amorphous HfO2 with 6.7 OH per nm², band of the bend of OH bonded to two Hf (mixed with the antisymmetric Hf-O stretch of OH bonded to two Hf; the 3rd highest in wavenumber of 4 such; one mode per cell) at the reacting site after the step O-H* + HfCl4 → O-HfCl3* + HCl, 1.2 nm² cell / PBEsol (remark: not checked against measurements; one small patch, and a learned potential made the glass; the product may have lower forms; rough, from few k-points) / sum of the two in-plane components of the infrared intensity per cell 43 km/mol
InP [F$\bar{4}$3m, no. 216], ordered alloy with silicon at a site fraction x = 1/8 on the indium sublattice, F$\bar{4}$3m In$_{7}$SiP$_{8}$ cell, zero net charge, [111] tensile loading, transverse and shear stresses relaxed / RPBE / true stress σ at a tensile strain of 15% 8.64 GPa / true stress σ at a tensile strain of 16.2% 8.69 GPa / true stress σ at a tensile strain of 17.5% 8.64 GPa / true stress σ at a tensile strain of 20% 1.76 GPa